Simulation summary

According to HSEsol, IrSiTe(1 0 0) in #14 (5.8 Å film) has a theoretical direct band gap of 0.699 eV.